Simulation summary

r2SCAN meta-GGA run on Cr2Pt3 (I4/mmm) (remark: doubtful: it relaxed to a cell whose proportions differ from the given one's by over 8%) finished: mean density of states in a window of roughly ±0.2 eV centred on EF = 0.968 states/eV per atom, degree of spin polarisation around EF = 64.95 %, maximum site-projected spin moment = 3.267 μB